First-principles data

Crystal, Space group, Method, Result
ammonium chloride, R3m, HSE06, calculated smallest valence-to-conduction band separation at the same k-point 6.33 eV
SrLaBiTe, P4/mmm, r²SCANh, enthalpy of formation -1.70 eV/atom